Calculated properties

| formula | system | method | remark | result |
|---|---|---|---|---|
| α-Al$_2$O$_3$ | vacancy–C defect pair (V$_{\mathrm{O}}$–C$_{\mathrm{Al}}$), charge +3, atom: O with 1 C at 1.29 Å and 2 Al at 2.00 to 2.01 Å, 1.3 Å from the defect | r²SCAN | - | QTAIM atomic charge of O in the ground state -1.36 e; Δq$_{Bader}$(O) relative to the pristine bulk 0.31 e |
| a-SiO$_2$ functionalized with OH at 4.1 groups/nm² | surface O atom (bonded to Si, and to Si of the adsorbate; 0.4 Å below the adsorbate-free surface's top heavy atom) beside the adsorbed product of the step O-H* + SiMe2(NMe2)2 → O-SiMe(NMe2)2* + CH4, surface concentration Γ = 0.69 nm⁻² | r²SCAN on r²SCAN+rVV10 geometries | one small patch, and a learned potential made the glass; the surface is metastable, as it has a lower form; the product may have lower forms | atoms-in-molecules (AIM) charge on O in the ground state -1.63 e; atoms-in-molecules (AIM) charge on O with the core vacancy present and its charge counted -0.91 e |
| monoclinic HfO$_2$ | Pd on the Hf site (Pd$_{\mathrm{Hf}}$), charge state -2 | r²SCAN | - | Bader charge of one O atom 2.0 Å from the defect center (lower value of the 2 types at that distance) -1.24 e; mean Bader charge on the 2 O atoms in the higher-valued of 2 groups at 2.0 Å from the defect centre -1.17 e; Bader charge on a single O atom at 2.1 Å from the defect centre -1.24 e; Bader charge on a single Hf atom at 2.9 Å from the defect centre 2.63 e; average net Bader charge of 2 oxygen atoms at a distance of 3.0 Å from the defect centre -1.25 e; average net Bader charge of 2 oxygen atoms at a distance of 3.1 Å from the defect centre -1.30 e |